| formula | theory | remark | permeation TS energy (gas-phase reference) [eV] | activation energy for permeation from the physisorbed state [eV] |
|---|---|---|---|---|
| one H2S molecule on free-standing monolayer h-BN with a six-atom hole (one ring) whose 6 rim atoms each carry one H | RPBE-D3(0) on r2SCAN+rVV10 geometries | r2SCAN+rVV10 missed its lab check on the few such cases measured; partly strain, at r2SCAN+rVV10's lattice constant | 1.76 | 1.99 |